| Formula | Symmetry | Functional | K_0 [GPa] |
|---|---|---|---|
| SrNiSn2 | Cmcm | r2SCAN+rVV10 | 67 |
| LiEr3In4 | Im-3m | r2SCAN+rVV10 | 62 |
| theta-CuGa2 | - | DFT (r2SCAN) | 96 |
| tetragonal Ge1 V1 Zr1 | I4/mmm | r2SCAN+rVV10 | 137 |